Computed values

With r2SCAN on r2SCAN+rVV10 geometries, we obtain for an N atom (in Cl2H2NV; bonded to 2 H and V; donating an H bond to O) of the adsorbed product of the step O-VCl3* + NH3 → O-VCl2(NH2)* + HCl (earlier: VCl4 binds at O-H and loses Cl as HCl) on α-cristobalite SiO₂(101) surface with 4.9 single silanol groups per nm² (adsorption density 0.61 nm⁻²) (remark: the product may have lower forms) a Bader atomic charge q(N) in the electronic ground state of -1.23 e, a Bader charge on core-ionised N, counting the hole's positive charge of -1.20 e and an adsorbate's uptake of Bader electrons in response to core ionisation (overstates the charge transfer) of 0.20.
With r2SCAN+rVV10, we obtain for an O atom (bonded to C, and to W of the surface) of intact adsorbed RuCpEt(CO)2 on clean (110) surface of tungsten (adsorption density 0.88 nm⁻²) an oxygen–carbon bond length of 1.28 Å, an O(adsorbate)-W(surface) bond distance of 2.15 Å and a height h above the top non-H atom of the adsorbate-free slab of 2.2 Å.
With harmonic transition-state theory on r2SCAN+rVV10//rev-vdW-DF2, we obtain for the reaction Ru(tmm)(CO)3* → Ru(tmm)(CO)2* + CO* on Ru(10-15) precovered with 8.9 CO per nm² (1.69 nm² cell, tmm: trimethylenemethane) (remark: the same calculation in rev-vdW-DF2 missed its lab check on clean surfaces' barriers; an adsorbed state may be short-lived; may be too fast, as any rise to the separated fragments isn't counted) a base-10 logarithm of the forward reaction rate constant in s⁻¹ at 200 °C of 11.8, a base-10 logarithm of the forward reaction rate constant in s⁻¹ at 300 °C of 11.9 and a base-10 logarithm of the forward reaction rate constant in s⁻¹ at 400 °C of 12.0.
Calculations on Ti on Hf's site next to interstitial Li in monoclinic HfO2 [P21/c] (net spin 0 μB at charge +1 and 1 μB at charge 0) with DD-r2SCAN (remark: such values missed their lab check) yield a structural relaxation energy of the q = +1 state from the atomic positions of the q = 0 state of 1.05 eV, a HR factor, q = +1, starting at the q = 0 geometry of 24, an effective phonon energy at charge +1, +1/0 configuration coordinate of 37 meV, a structural relaxation energy of the q = 0 state from the atomic positions of the q = +1 state of 1.17 eV, a HR factor, q = 0, starting at the q = +1 geometry of 28 and an effective phonon energy at charge 0, +1/0 configuration coordinate of 36 meV.
With PBEsol on rescaled r2SCAN geometries, we obtain for a free-standing 0.61 nm diameter [111] nanowire of HfN [Fm-3m] (20 atoms per repeat, as Hf10N10, in a competing spin state with moments of up to 0.18 μB that sum to 1.45 μB) (remark: partly reconstructed from the ideal cut) a relative energy per cell of 20 atoms (reference spin state: largest moment 0.17 μB, sum of moments 0.8 μB) of 0.017 eV.
With r2SCAN+rVV10 with its own Born charges and ε∞, we obtain for perovskite-type KNbO₃ ((110)-oriented film under -2% biaxial strain, space group Amm2, pseudocubic axes with a ≤ b, monodomain at 0 K and constant strain) (remark: this method missed its lab check; the cell is polar, so this may be a frozen ferroelectric's response) a static dielectric constant ε0 in the a direction of 29.9, a static εr along b of 29.9 and a static dielectric constant along c of 184.
Calculations on Si on Al's site next to interstitial O in α-Al2O3 [R-3c] (charge 0, spin 1/2, about C1 symmetry, nucleus: Al with 6 O at 1.83 to 2.06 Å, 2.31 Å from the atom with the most spin) with DD-PBE0 on HSE06 geometries (remark: this charge is never the stable one; the isotropic part lacks core polarization) yield an isotropic component of the aluminum-27 hyperfine interaction of -22.0 MHz and a b(²⁷Al) = (A∥ − A_iso)/2 of 0.83 MHz.
With r²SCAN, we obtain for an O_3≡Si• defect near the SiO₂/Si(001) interface (model 2) (2.6 Å into the amorphous SiO2 from interface 1, total charge 0, reaction: Si• + H2S → Si-SH + H) (remark: one path at one site in one model; the bonds that change differ from those named; the released atom ends up bonded, not free; only H's modes are counted; not checked against measurements) a zero-point energy of the transition state minus that of the reactant state, with hydrogen of -0.197 eV, a zero-point energy contribution to the forward reaction barrier for deuterium of -0.139 eV, a ZPE(transition state) − ZPE(final state) for hydrogen of -0.059 eV, a ZPE correction to the reverse activation energy (D) of -0.042 eV, a ZPE(final state) − ZPE(initial state), H isotope of -0.138 eV and a reaction ZPE change, products minus reactants, with D of -0.098 eV.
Calculations on a self-supporting film (orientation (110), thickness 1.27 nm) of TiAl [P4/mmm, No. 123] (four-atom-cell indexing, 9 atomic layers, symmetric Al termination, T = 300 K, current direction [11̄0]) with PBEsol on rescaled r2SCAN geometries (remark: not checked against measurements; a lower magnetic state may have been missed) yield a width-normalized ballistic conductance at ΔEF = -0.2 eV of 12.9 G₀/nm, a width-normalized ballistic conductance at ΔEF = -0.1 eV of 11.7 G₀/nm, a width-normalized ballistic conductance at ΔEF = +0.1 eV of 11.1 G₀/nm and a width-normalized ballistic conductance at ΔEF = +0.2 eV of 12.1 G₀/nm.
Calculations on the In_Ge-Si_Ge associate in diamond-cubic Ge [Fd3̄m, No. 227] (experimental lattice constants, q = -1, C_3v point group) with PBEsol yield a mean bond length d_Si–Ge from the defect Si to its 3 nearest Ge atoms (64-atom host supercell, 1×1×1 k-mesh) of 2.382 Å.
With r²SCAN, we obtain for an O atom (bonded to 2 Ga and 1 Zn; 3.39 Å from the defect) at interstitial H (charge +1; as a hydroxyl; nearest metals Ga at 2.2 Å, Zn at 2.4 Å, Zn at 2.4 Å, Zn at 2.5 Å and In at 2.7 Å) in a-InGaZnO₄ (cooling rate 3 K/ps) (remark: such values missed their lab check; a learned potential made the glass) a C_Q (e²qQ/h) of ¹⁷O of 5.08 MHz and a quadrupole asymmetry parameter η of 0.26.
Calculations on Y_C in C [Fd3̄m, No. 227] (net spin moment: 1 μB for charge +2, 0 μB for charge +1) with HSE06 (remark: may be a broken-symmetry spin state; the spin is unsure) yield a charge-state transition level (2+/1+) referenced to the VBM of 0.20 eV and a charge-state transition level (2+/1+) under the CBM of 5.10 eV.
Calculations on CF₂C(O)CHC(CF₃)O* → CF₂C(O)CC(CF₃)O* + H* on Al/Cu-terminated η2-CuAl(001) (axes b < c < a) with r2SCAN+rVV10//rev-vdW-DF2 (remark: the same calculation in rev-vdW-DF2 missed its lab check) yield an activation energy from the adsorbed reactant of 1.84 eV.
With HISS, we obtain for a Si vacancy with added 3 H near the interface of SiO2 on the polar faces of 4H-SiC (4H-SiC(0001) Si-face/SiO₂, interface no. 1, 0.7 Å on the semiconductor side) (remark: one site in one model; the defect moves or rebonds away from this site; includes a wider rearrangement of the stack; the passivant doesn't stay bonded at the defect; its rebonding leaves an atom further out short of a bond; its depth differs with its charge; not checked against measurements) a ΔE_pass (molecular H₂ reference, EF at 4H-SiC midgap, negative if exothermic) of -4.36 eV.
Calculations on Zn_i near the a-Al₂O₃/a-InGaZn₄O₇ interface (4.0 Å into the amorphous Al2O3 from interface 1, bonded to 5 O at charge +2) with TASK (remark: one site in one model; shallow levels aren't counted) yield a charge state stable throughout the band gap of amorphous InGaZn₄O₇ of 2 e.
Calculations on the dissociation of adsorbed CH₃OH into adsorbed CH₃O and H on Ir(111) with 1.9 preadsorbed Cp ligands per nm² (A = 1.61 nm²) with r2SCAN+rVV10//rev-vdW-DF2 (remark: the same calculation in rev-vdW-DF2 missed its lab check on clean surfaces' barriers; the layer has a lower arrangement that the search missed; it binds differently on the clean surface; the clean surface's cell may differ in width) yield a ΔETS relative to the clean surface (gas-phase reference for both) of 0.06 eV.